Simulation summary

1. Al1 Br2 Cl2 Cs1 (R3m, rhombohedral): PBEsol electron effective mass 0.46 m_0
2. C4 Fe1 Hg1 N4 S4 (I4̄, tetragonal): vdW-DF-C09 N(E) within ~0.4 eV of E_F 0.199 states/eV per atom, DOS spin polarization near E_F -100 %, highest spin magnetic moment among all atomic sites 3.467 Bohr magnetons
3. RbCrS2O8 (P-3): MACE-MPA-0 (machine-learned potential) (remark: without LO-TO splitting) ω_max(Γ) 1163 1/cm
4. Mn5 Ru1 (Amm2, orthorhombic): r²SCAN+rVV10 ΔH_f 0.37 eV per atom
5. Ga2S3 (Cm): PBEsol calculated minimum direct band gap 1.443 eV; vs measured: Ga2S3 (α, monoclinic, Cc): optical gap = 3.44 eV
6. As1 B2 In2 N3 (P3m1, trigonal): SCAN (remark: doubtful: it includes the strain energy of another functional's geometry) ΔH_f 0.04 eV per atom
7. Ga1 Ir1 La1 Si1 (Cmcm, orthorhombic): MACE-MPA-0 (machine-learned potential) incompressibility 85 GPa
8. Cl6 Ge1 Mn2 (C2/m, monoclinic), moments aligned in the same direction: optB86b-vdW+U net magnetic moment μ 1.11 μB/atom